Calculated properties

## Ag₃Al₄ (No. 166)
r²SCAN+D4 results
volume: 16.2 Å³ per atom

## Y₅SbTe₄ (No. 87)
r²SCAN+rVV10 results
formation energy: -1.54 eV per atom

## BaAu₄Cd₄ (No. 137)
r²SCAN+rVV10 results
magnetic moment: 0.00 μB per atom

## L10-ordered MnGa
r²SCAN results
largest atomic moment: 3.44 μB
magnetisation: 0.00 T
size of the spin polarisation at Fermi level: 0.00 %
lead of parallel spins over the best other order: -73 meV per magnetic atom
measured: MnGa (L1_0, P4/mmm): saturation magnetisation = 0.78 T